formula, functional, remark, energy of the substitutional W above the most stable state of W there [eV], energy of the pair of substitutional W and a vacancy on Ru sites above the most stable state of W there [eV]
W diffusion along the (10-13)[1-210] symmetric tilt grain boundary in hcp Ru, DFT (r2SCAN), this method missed its lab check, 0.00, 1.99